First-principles data

(010) orthorhombic CrRh5 surface in #65, 11.2 Å film; r²SCAN+rVV10 (remark: doubtful: it includes the strain energy of another functional's geometry); surface energy: 2.84 J/m2
HfMn6Sn6 in P6/mmm, (10-11) surface, 4.1 Å film; DFT-r2SCAN; net magnetization: 1.88 μ_B/atom
TaVCuPtPd12 in Immm; r²SCAN+SOC (remark: doubtful: it includes the strain energy of another functional's geometry); formation energy per atom: -0.25 eV/atom
(100) tetragonal Nb2IrSi2 surface in #127, 12.2 Å film; r²SCAN+SOC; surface energy: 2.42 J/m2
(001) monoclinic ScIrO4 surface in #14, 7.0 Å film; DFT-PBEsol; DOS within ~0.2 eV of EF: 0.695 states/eV per atom
(10-10) trigonal Ti2NbRu6Al3 surface in #164, 7.4 Å film; rev-vdW-DF2; DOS within ~0.2 eV of EF: 0.745 states/eV per atom
hexagonal Ti3PtC2 in #194, boron on the carbon site (B_C), 1 in 16; DFT-HSE06; substitution energy: 1.29 eV
trigonal Zr6PdSn2 in #157, antimony on the tin site (Sb_Sn), 1 in 6; DFT-r2SCAN; substitution energy: -0.70 eV
orthorhombic Zr5Rh2Pt in #69, neutral platinum antisite on the zirconium site (Pt_Zr) (15-fold site), 32-atom cell, from the pure elements; PET-OMat-S (machine-learned potential); defect formation energy: -0.88 eV
(100) monoclinic Sc5GeSe5 surface in #12, 5.7 Å film; HSE03; electron work function: 3.91 eV
(100) tetragonal SrPt2GaAl surface in #119, 4.2 Å film; DFT-HSE06 (remark: doubtful); electron work function: 3.33 eV
(11-20) trigonal Pb2CdTe3 surface in #164, 11.1 Å film; N12-SX; conduction band minimum below the vacuum level: 3.63 eV